* Ti4W in P21/m, (010) surface, 9.1 Å film: GGA-PBEsol DOS within ~0.2 eV of E_F 1.622 states/eV per atom
* K2S3 (100) in Cmc2_1, #36, 7.2 Å thick film: r2SCAN meta-GGA E_surf 0.29 J m-2